First-principles data

Calculations on InAlN2 (I-42d) with DFT-PBEsol yield a theoretical density of 5.550 g cm⁻³, an avg. NN distance r_NN of 1.965 Å, a lattice constant a of 4.698 Å, a length of lattice vector c of 9.206 Å and a smallest separation between any indium atom and another atom of 2.157 Å.
With DFT-r2SCAN, we obtain for a nanosheet of ordered In0.5Ga0.5S (-1% biaxial strain in its plane) (remark: doubtful) a VBM depth below vacuum of 6.87 eV.
Calculations on CuGaSe2 (P63/mmc) (+3% biaxial strain in the (0001) plane) with DFT-PBE (remark: doubtful) yield a D(E) averaged from about 0.2 eV below to about 0.2 eV above E_F of 0.035 states/eV per atom.
Calculations on tetragonal W2Hf3C5 (I-4m2, tetragonal) with DFT-r2SCAN yield a formation energy of -0.17 eV per atom.
Calculations on orthorhombic WPt (Pmma, orthorhombic) (on the lattice of WAg) with DFT-PBE yield a calculated E_gap of 0.00 eV.
With DFT-r2SCAN, we obtain for hexagonal NbNi (P-6m2, hexagonal) a calculated E_gap of 0.00 eV.
Calculations on orthorhombic ordered Cs0.5K0.5CaSb (Pmmm, orthorhombic) with PW91 yield a calculated E_gap of 0.00 eV.
With DFT-PBEsol, we obtain for monoclinic In6P4SbAs (Cm, monoclinic) a mean atomic volume of 27.2 A^3/atom.
With DFT-PBEsol, we obtain for orthorhombic Mn2Co2N (Cmmm, orthorhombic) (+3% shear strain between [010] and [100]) an avg. NN distance r_NN of 1.879 Å, a min. N–1NN distance of 1.856 Å and a distance from N to its farthest first-shell neighbor of 1.915 Å.
With DFT-r2SCAN, we obtain for TaNbW2O8 (Cmm2) (+1% biaxial strain in the (010) plane) (remark: doubtful: the cells may differ in a second way, such as a distortion that only some of them made, so their differences needn't come from the stated change) a mean atomic volume of 11.7 A^3/atom.
Measurements on unstrained WS2 (P63/mmc) find a smallest direct gap of 1.98 eV (300 K, A exciton transition energy, exciton binding not added). Calculations on hexagonal WS2 (P6_3/mmc, hexagonal) (-0.8% biaxial strain in the (0001) plane) with DFT-PBE yield a calculated direct gap E_g,dir of 1.965 eV.
Calculations on monoclinic CsSrGa4H4 (P2/m, monoclinic) with DFT-PBEsol yield an average of the 6 shortest interatomic distances from the Sr site of 2.483 Å.
Calculations on TiTaNi3Al3 (R3m) with PET-OMat-S (machine-learned potential) yield a lowest zone-center optical phonon frequency (negative if imaginary) of 81.69 cm^-1.
Calculations on CuAu-ordered Ga0.5Al0.5As (-1% uniaxial strain along [001]) with PBE+D3(BJ) yield a mean atomic volume of 22.9 A^3/atom.
Calculations on monoclinic MnMoAs2Cl2 (Cm, monoclinic) (+1.6% biaxial strain in the (001) plane) with rev-vdW-DF2 yield a net spin moment of 0.36 μ_B/atom.
In the lab, SiO2 (amorphous) shows an electron mass of 0.5 m_e (film, tunnelling effective mass, thermally grown thin oxide, Fowler-Nordheim tunnelling). With DFT (LDA), we obtain for orthorhombic tridymite (SiO2) (C222_1, orthorhombic) (-1% uniaxial strain along [010]) an electron band mass of 0.64 m_0.
With PET-OMat-S (machine-learned potential), we obtain for defect chalcopyrite ZnGa2S4 (I-4, tetragonal) a mean atomic volume of 21.6 A^3/atom.
Calculations on BaVCrO4 (Pmmn) with DFT-r2SCAN yield a maximum local spin moment of 2.830 μ_B.
Calculations on Ge3SiO8 (Cmmm) with DFT-PBE yield an electron band mass of 0.26 m_0.
With LAK, we obtain for HfGeSi2O8 (I-4m2) (-3% biaxial strain in the (001) plane) a m_h* (harmonic average over directions) of 1.729 m_0.
With PET-OMat-S+D3(BJ) (machine-learned potential), we obtain for rhombohedral YScB2S6 (R-3, rhombohedral) an elastic constant C44 of 30.25 GPa, a ν (Hill average) of 0.333, a longitudinal sound velocity v_l (polycrystalline) of 6.234 km/s, a transverse acoustic velocity v_T in polycrystalline form of 3.120 km/s and a Θ_D (elastic) of 383.3 K.
With HSE03, we obtain for W2TaReS8 (P-6m2) a maximum local spin moment of 0.495 μ_B.
Calculations on tetragonal ordered Hf0.5Zr0.25Ti0.25O2 (P-42m, tetragonal) (-2.4% biaxial strain in the (001) plane) with DFT-r2SCAN yield a direction-averaged in-plane stress σ_ip (positive for tension) of -12.56 GPa.
Calculations on monoclinic ordered PbS0.375Se0.625 (Pm, monoclinic) with rev-vdW-DF2 yield a min. Pb–1NN distance of 2.981 Å and a distance from Pb to its farthest first-shell neighbor of 3.129 Å.